First-principles data

With r²SCAN, we obtain for cubic manganese cobalt aluminum silicide (MnCoAlSi) (space group F-43m, No. 216) (uniaxial strain ε = +1.5% along [111]) (remark: doubtful) an electronic DOS in a window of about ±0.2 eV centered on the Fermi energy of 0.620 states/eV per atom.
Calculations on monoclinic hafnium vanadium oxide (HfVO4) (space group Pc, No. 7) with SevenNet-0 (machine-learned potential) yield a lowest optical phonon frequency at Γ (imaginary shown as negative) of 56.98 1/cm.
Calculations on orthorhombic sodium silver chloride (Na4AgCl5) (space group Immm, No. 71) (uniaxial strain ε = -1% along [010]) with GGA-PBE (remark: doubtful) yield a hole eff. mass (directional harmonic avg.) of 1.583 mₑ.
With GGA-PBE, we obtain for a 2D sheet of SnGeRhVSe6 (remark: doubtful) a VBM depth below vacuum of 4.4 eV.
Calculations on trigonal WSiC2 (space group P3m1, No. 156) (under biaxial strain of -1.2% in the (0001) plane) with GGA-PBEsol yield a strain perpendicular to the (0001) plane of 0.636 %.
With GGA-PBEsol, we obtain for TiMoAlC (space group P-3m1) (at 6 GPa) an electronic DOS in a window of about ±0.2 eV centered on the Fermi energy of 0.303 states/eV per atom.
With r²SCAN, we obtain for tetragonal lead tin selenide (Pb4SnSe5) (space group I4/mmm, No. 139) (under biaxial strain of +1.6% in the (001) plane) a volume per atom of 30 Å3/atom.
Calculations on OsSe2 (space group Pnnm) with B3LYP yield a computed E_gap of 1.4 eV.
Calculations on YScIn2Al2N6 (space group P3m1) (-0.5% uniaxial strain along [0001]) with GGA-PBEsol yield a volume per atom of 11 Å3/atom.
Calculations on CsLaMoO5 (space group P4/nmm) (at 3 GPa) with GGA-PBEsol yield a computed E_gap of 3.1 eV.
With HSE06@PBE, we obtain for trigonal InGa3Se2S2 (space group P3m1, No. 156) (at 6 GPa) a computed E_gap of 1.5 eV.
Calculations on tetragonal cesium vanadium phosphide (CsV2P2) (space group I4/mmm, No. 139) with MACE-MPA-0 (machine-learned potential) yield a ΔHf of -0.5 eV/atom.